{"formula": "Sn2ScTaO6", "sg": "P4/mmm", "xc": "LDA", "remark": "doubtful", "hole conductivity effective mass (directional harmonic mean) [m_e]": 0.387}
{"formula": "cubic perovskite barium lithium hydride", "xc": "SevenNet-0 (machine-learned potential)", "E_form [eV per atom]": -0.56}